Computed values

Calculations on monoclinic SnTe<sub>3</sub>Zr (P2<sub>1</sub>/m, No. 11) with HSE06 hybrid DFT yield a ΔH<sub>f</sub> of -0.71 eV atom⁻¹.
With r2SCAN meta-GGA, we obtain for orthorhombic Al<sub>9</sub>Fe<sub>3</sub>Sr<sub>2</sub> (Cmcm, No. 63) a volume per atom of 17.9 Å³/atom.
With HSE06 hybrid DFT, we obtain for monoclinic GeK<sub>7</sub>O<sub>8</sub>P (P2<sub>1</sub>, No. 4) a calculated E<sub>g</sub>^dir of 4.45 eV, a mass per unit volume of 2.62 g/cc and a formation energy with respect to competing phases of 38 meV/atom.
With the Boltzmann equation for a metal (r²SCAN, scaled by Ziman's formula, with PBEsol's spin-orbit correction), we obtain for hexagonal ordered NiSb<sub>0.5</sub>As<sub>0.5</sub> (P-6m2, No. 187) (spin-orbit: if heavy) a phonon-limited resistivity at 77 K from the Ziman formula (r2SCAN, including any spin-orbit correction) of 2.51 μΩ·cm.
With r²SCAN, with independent particles, we obtain for trigonal CuGe<sub>3</sub>Si (P-3m1, No. 164) (gap: HSE06, wavelength: 365, period: 100, width: 30, height: 150) a film n at 365 nm of 3.73 and a thin-film extinction coefficient (k) at λ = 365 nm of 2.10.
Calculations on Cs2Bi2V2WO12 (C2/c) with GGA-PBEsol yield a volume per atom of 17.8 Å³/atom.
Calculations on tetragonal Al<sub>3</sub>Ga<sub>2</sub>La<sub>3</sub>O<sub>12</sub> (I4<sub>1</sub>/acd, No. 142) with r2SCAN meta-GGA yield a mass per unit volume of 5.65 g/cc, a formation energy with respect to competing phases of 48 meV/atom and a cohesive energy of 6.30 eV atom⁻¹.
Calculations on tetragonal Co<sub>4</sub>Fe<sub>2</sub>HfMn (I4/mmm, No. 139) with phonons alone in PBEsol, with the spins held in order, at 300 K yield a resistivity due to electron-phonon scattering at 300 K of 28.66 μΩ·cm and an electron MFP for e-ph scattering ℓ<sub>e</sub>-ph(300 K) of 11.2 nm.